Simulation summary

Calculations on Al(CH3CH(CH3)O)(N(CH3)2) adsorbed on Al-terminated γ-TiAl(110) with optB88-vdW//rev-vdW-DF2 (remark: the same calculation in rev-vdW-DF2 missed its lab check) yield an energy of formation from Al(s), CH₄(g), H₂O(g), NH₃(g) and H₂(g) of 0.51 eV.
With rev-vdW-DF2, we obtain for SiH₃SiH₂SiH₂ adsorbed on the Cp-precovered, Ni/Si-terminated NiSi(111) surface (1.9 Cp/nm²) (1.54 nm² cell) (remark: this method missed its lab check on clean surfaces) a formation energy referenced to gas-phase SiH₄ and H₂ of -1.13 eV.